Simulation summary

## rock-salt InP, (001) face, 13.7 Å slab
MACE-MPA-0 (machine-learned potential) results
surface energy σ: 0.26 J/m^2
measured: InP (F-43m): surface energy 0.86 J/m² (single crystal, (110) face, indentation bend fracture)

## Li2Au3Sn in C2/m, (010) face, 8.4 Å slab
PBE results
density of states N(E) averaged over approximately E_F ± 0.2 eV: 0.255 states/eV per atom

## InGaAlAs3 in P3m1, (11-20) face, 4.2 Å slab
rVV10 results
electron affinity χ: 3.74 eV

## C49 TiSi2 in Cmcm, substitutional Ge on the Si site (GeSi) (12-fold site), 12.5% Ge doping
PBE results
density of states N(E) averaged over approximately E_F ± 0.4 eV: 0.286 states/eV per atom

## YHg in Pm-3m, (110) surface, 7.8 Å film
PBEsol results
surface energy σ: 1.03 J/m^2

## Ni3S2 in R32, (0001) face, 7.0 Å slab
PBEsol results
mean nearest-neighbor separation: 2.187 Å
extent of the slab's atomic coordinates along the surface normal: 5.939 Å
minimum atomic pair distance r_min: 2.151 Å

## CuCrF4 in Cmmm, (100) face, 6.8 Å slab
PBE results
work function Φ: 5.69 eV

## Li4AgCuBi2 in R3m, neutral Cu vacancy, 32-atom cell
r2SCAN results
density of states N(E) averaged over approximately E_F ± 0.4 eV: 0.093 states/eV per atom

## WMoS2Se2 in Pm, neutral antisite W on the Mo sublattice (WMo) (next to 1 S and 5 Se), 24-atom host supercell, chemical potentials taken from the elemental phases
PBE+D3(BJ) results
defect formation enthalpy ΔH_f: 0.32 eV

## In2AlGaO6 in R3
PBE results
cell volume per atom: 11.3 Å³/atom

## NbZrCN in P4/mmm, (110) face, 9.0 Å slab
PBEsol results
mean nearest-neighbor separation: 2.155 Å
extent of the slab's atomic coordinates along the surface normal: 6.866 Å
minimum atomic pair distance r_min: 2.018 Å

## epsilon-Cu3Sn in Pmmn, (100) face, 6.4 Å slab
PBE results
remark: doubtful: it includes the strain energy of another functional's geometry
surface energy σ: 1.01 J/m^2

## Ge3SSeTe in Cm, (010) face, 7.9 Å slab
HSE06@PBE results
calculated E_g^dir: 1.255 eV

## TaNbCN in R3m, (11-20) face, 7.8 Å slab
PBEsol results
work function Φ: 3.96 eV

## SnSiO4 in Cmmm, (010) surface, 12.9 Å film
PBE results
electron affinity χ: 5.55 eV

## KNa3Cu4Mo4N8 in I-4m2
PBE results
density ρ: 4.600 g/cc
mean nearest-neighbor separation: 2.145 Å
lattice constant a: 7.269 Å
unit-cell edge length c: 11.72 Å
average distance between K and its 6 nearest neighbours: 2.876 Å
average distance between Na and its 6 nearest neighbours: 2.734 Å

## InAlSbAs in P3m1, (11-20) face, 6.6 Å slab
PBE results
surface energy σ: 0.45 J/m^2

## Sn2SiGe3 in P3m1, substitutional Sb on the Sn site (SbSn) (next to 4 Sn), 1 out of 12
r2SCAN results
remark: doubtful
energy of substitution: 0.23 eV

## rhombohedral InSe, two-dimensional (2D) nanosheet, 3 monolayers
PBE0@PBE results
calculated E_g^dir: 1.952 eV
measured: bulk InSe (rhombohedral, R3m): smallest direct gap 1.35 eV

## SnGe in Pmma, (001) face, H-passivated thin film, t = 12.5 Å
r2SCAN results
ionisation energy: 4.72 eV

## Al2SeS in P6_3mc
PET-OMAD-S+D3(BJ) (machine-learned potential) results
Voigt–Reuss–Hill shear modulus: 21.97 GPa
E_VRH: 55.15 GPa
C11: 100.9 GPa
C12: 31.18 GPa
C13: 14.75 GPa
C33: 45.88 GPa

## MgCdSTe in R3m, (11-20) face, 6.5 Å slab
SevenNet-0 (machine-learned potential) results
surface energy σ: 0.30 J/m^2

## γ-GaSe in R3m, two-dimensional (2D) nanosheet, 3 monolayers
r2SCAN+D3(BJ) results
ionisation energy: 5.57 eV
measured: GaSe (phase not stated): ionisation energy 5.4 eV

## antiferrodistortive SrTiO3
PBEsol results
heat of formation: -3.29 eV per atom
measured: SrTiO3 (Pm-3m): formation enthalpy -3.4839 eV/atom (298 K)

## Si3N4, (0001) film, about 7 Å thick, with Sb for the outermost N
PBEsol results
mean nearest-neighbor separation: 1.794 Å
thickness between the outermost atoms: 8.591 Å
substituent–host nearest-neighbor distance in the film: 2.906 Å

## TiCrSi2 in Imm2
MACE-MPA-0 (machine-learned potential) results
cell volume per atom: 13.1 Å³/atom

## Al3InP2AsSb in Pm
revTPSS results
hole eff. mass (directional harmonic avg.): 0.232 mₑ
enthalpy of mixing ΔH_mix from the Pm end members In4P2AsSb and Al4P2AsSb: 11.15 meV per atom

## Cu3Au-type TaIr3, neutral C in an interstitial position (C_i), supercell size: 32 atoms, chemical potential limit: Ir-rich
LDA results
remark: doubtful: it includes the strain energy of another functional's geometry
defect formation enthalpy ΔH_f: 1.46 eV

## WMoSe4 in C2/m, sheet, 2 layers
LDA results
electron affinity χ: 4.12 eV

## WSiC2 in P6_3mc
PBE results
C33: 455.1 GPa
C44: 59.36 GPa
Poisson's ratio (Voigt–Reuss–Hill average): 0.306
v_L (polycrystal): 6.494 km s⁻¹
transverse elastic wave velocity in the polycrystal: 3.435 km s⁻¹
elastic Debye temperature θ_D: 502.2 K

## Pt2GeSi, (100) slab, ~8 Å thick ({110} of the parent tetragonal lattice), outermost Ge replaced by Sn
PBE results
mean nearest-neighbor separation: 2.491 Å
thickness between the outermost atoms: 6.555 Å
substituent–host nearest-neighbor distance in the film: 2.612 Å

## AgCuIn4 in I422, neutral antisite Cu on the In sublattice (CuIn), 24-atom host supercell, chemical potentials taken from the elemental phases
LDA results
remark: doubtful: it includes the strain energy of another functional's geometry
defect formation enthalpy ΔH_f: 0.87 eV